We ran r²SCAN on LiTlMgF6 (P42nm) and found that its volume is 12.2 Å³/atom.

When triclinic Ni2V3W(PO4)6 (P1, triclinic) is calculated with HSE, the calculated least direct gap is 2.17 eV.

When tetragonal calcium gold aluminum silicide CaAu4Al8Si (I4/mmm, tetragonal) is calculated with r²SCAN, the nearest neighbours (Au–Si) is 2.46 Å, the nearest neighbours (Al–Si) is 2.58 Å, the nearest neighbours (Au–Al) is 2.59 Å and the nearest neighbours (Ca–Au) is 3.24 Å.

When Cd(NO3)(OH) (P21/c) is calculated with r²SCAN, the distance to the next valence band is 0.00 eV.

When trigonal barium plutonium zirconium oxide Ba3PuZr2O9 (P-3m1, trigonal) is calculated with r2SCAN+U, the energy of formation is -3.57 eV/atom.

When SnNbF7 (P21/m) is calculated with r2SCAN+rVV10, the electron mass within layers is 6.7 m_e, the electron density of states mass is 10 m_e, the effective density of conduction states at 300 K is 8.4e+20 per cm³, the distance to the next conduction band is 0.00 eV, the hole mass is 4.5 m_e and the hole mass within layers is 4.2 m_e.

When orthorhombic IrSBr (Pmmn, orthorhombic) is calculated with r2SCAN+rVV10, the electron mass within layers is 0.14 m_e, the electron density of states mass is 2.2 m_e, the effective density of conduction states at 300 K is 8.2e+19 per cm³, the distance to the next conduction band is 0.00 eV, the hole mass is 0.19 m_e and the hole mass within layers is 0.14 m_e.

When tetragonal La5GeBi4 (I4/m, tetragonal) is calculated with r2SCAN+rVV10, the permittivity at 633 nm (ε1) is 6.0 and the permittivity at 633 nm (ε2) is 8.8.

We ran r²SCAN on monoclinic Zr4Rh5Ir intermetallic (C2/m, monoclinic) (remark: metallic, and in good metals electrons carry most of the heat) and found that its bulk over shear modulus is 3.00, its longitudinal sound speed is 5.19 km/s, its transverse sound speed is 2.49 km/s, its mean sound speed is 2.80 km/s, its Debye temperature is 326 K and its minimum lattice thermal conductivity is 0.87 W/(m K).

When tetragonal calcium rhenium oxide Ca11Re4O24 (I41, tetragonal) is calculated with HSE, the calculated band gap is 0.79 eV.

When monoclinic sodium uranium tin telluride Na2USnTe4 (P2/m, monoclinic) is calculated with r2SCAN+rVV10 shifted to the HSE06 gap, the refractive index at 589 nm (perpendicular to the bc plane) is 2.98, the refractive index at 589 nm (along b) is 3.65 and the refractive index at 589 nm (along c) is 3.56.

When rhombohedral vanadium rhodium carbide V2RhC (R3m, rhombohedral) is calculated with r²SCAN, the elastic constant (C11) is 399 GPa, the elastic constant (C12) is 190 GPa, the elastic constant (C13) is 166 GPa, the elastic constant (C33) is 461 GPa, the elastic constant (C44) is 72.8 GPa and the elastic constant (C14) is 12.4 GPa.

We ran r²SCAN on BaCaZr8(PO4)12 (P-1) and found that its hole mass (at 17° from b) is 26 m_e, its hole mass (at 14° from [1−1−1]) is 36 m_e and its hole mass (at 25° from the normal to the bc plane) is 39 m_e.

We ran r2SCAN+rVV10 on C10H17Cl4N3V (P-1) and found that its volume is 11.0 Å³/atom.

When NiAlF5 (Immm) is calculated with r2SCAN+U, the volume is 11.3 Å³/atom.

When rhombohedral Yb2Zn17 intermetallic (R-3m, rhombohedral) is calculated with r²SCAN, the mean interband ε2 from 800 to 2500 nm is 63.

We ran r²SCAN on monoclinic PtAgZn4 intermetallic (C2/m, monoclinic) and found that its interband ε2 (3 eV) is 11 and its interband ε2 (5 eV) is 6.4.

When orthorhombic Sr2Ni9Ga intermetallic (Cmmm, orthorhombic) is calculated with r²SCAN, the states at the Fermi level is 0.75 per eV per atom.

We ran r²SCAN on orthorhombic Mn4RhPd3 intermetallic (Pmmm, orthorhombic) and found that its volume is 14.5 Å³/atom.

When ScZrIr (Pnma) is calculated with r²SCAN, the energy of formation is -0.84 eV/atom.

We ran r2SCAN+rVV10 shifted to the HSE06 gap on C5H7N9 (Pc) and found that its refractive index at 589 nm (at 28° from c) is 1.47, its refractive index at 589 nm (along b) is 1.85 and its refractive index at 589 nm (at 42° from a) is 1.95.

When InBS2 (R-3m) is calculated with r²SCAN, the calculated band gap is 1.89 eV.

When orthorhombic thallium calcium oxide Tl2Ca3O6 (Pbam, orthorhombic) is calculated with r²SCAN, the bulk modulus is 112 GPa.

We ran r2SCAN+rVV10 on tetragonal indium gallium telluride In2GaTe4 (I-42m, tetragonal) and found that its resistivity times mean free path along worst axis is 66.7 ×10⁻¹⁶ Ω m².

When orthorhombic Ru5PdAl6 intermetallic (Immm, orthorhombic) is calculated with r²SCAN, the nearest neighbours (Ru–Al) is 2.55 Å and the nearest neighbours (Pd–Al) is 2.63 Å.

We ran r²SCAN on CsRb2TiF7 (P4/mbm) and found that its energy of formation is -3.42 eV/atom.

We ran r²SCAN on hexagonal Pb5(AsO4)3Cl (P63/m, hexagonal) and found that its electron mass (in the ab plane) is 0.91 m_e and its electron mass (along c) is 0.68 m_e.

When orthorhombic SrRu3Sn6 intermetallic (Cmcm, orthorhombic) is calculated with r²SCAN, the states at the Fermi level is 0.42 per eV per atom.

We ran r²SCAN on La4CuGa3 (P4/mmm) and found that its interband ε2 (3 eV) is 9.5 and its interband ε2 (5 eV) is 7.4.

When hexagonal yttrium palladium sulfide Y8PdS3 (P63mc, hexagonal) is calculated with r2SCAN+rVV10, the nearest neighbours (Y–S) is 2.72 Å and the nearest neighbours (Y–Pd) is 2.73 Å.

We ran r²SCAN on NiPdB (P21/m) and found that its colour CIELAB (L*) is 78, its colour CIELAB (a*) is 2, its colour CIELAB (b*) is -2 and its colour CIELAB (C*) is 3.

When Pb2(CO3)F2 (Pbcn) is calculated with r²SCAN, the electron mass (along a) is 0.71 m_e, the electron mass (along b) is 0.87 m_e and the electron mass (along c) is 1.7 m_e.